First-principles data

We ran HSE06 on Zn2MoO4(SeO3) (P21) and found that its ΔEf is -1.51 eV/atom.
We ran PBE+D3 on wurtzite CdSe (P63mc) and found that its ΔEf is -0.56 eV/atom. In the lab, CdSe (P63mc) shows a formation enthalpy of -136 kJ/mol (hexagonal).
When diopside (calcium magnesium metasilicate) is calculated with r2SCAN+D4, the ΔEf is -3.24 eV/atom. As measured, CaMgSi2O6 (C2/c) has a formation enthalpy of -3201.5 kJ/mol (diopside, 298 K).
When millerite (nickel(II) sulfide) (R3m) is calculated with vdW-DF3-opt2, the ΔEf is -0.45 eV/atom. In experiments on it, the formation enthalpy is -82 kJ/mol (millerite, 298.15 K).